DFT results

[RPBE//rev-vdW-DF2] Si(CH3)(OC(CF3)(CHC(CF3)(O))) on Ru(0001) (remark: the same calculation in rev-vdW-DF2 missed its lab check): formation energy (against CH4(g), SiH4(g), H2O(g), HF(g) and H2(g)) = 10.49 eV